Computed values

* Ti-decorated Σ11 (113)[1-10] STGB of FCC Cu, segregant areal density 1.18 nm^-2: DFT (PBEsol) (remark: the same calculation in r2SCAN missed its lab check) min. E_seg, E(most stable segregation site) − E(most stable site in bulk Cu) -0.18 eV